Calculated properties

| Compound | Space group | Case | Method | Remark | Result |
|---|---|---|---|---|---|
| Ba1 Hg1 Na1 Sb1 | F-43m, no. 216 | - | PET-OMat-S+D3(BJ) (machine-learned potential) | without LO-TO splitting | ω$_{max}$(Γ) 125 cm⁻¹ |
| Cu3 Pd4 Sn2 | C2/m, no. 12 | -2% biaxial strain in the (100) plane | HSE | - | V/N 14.8 Å³/atom |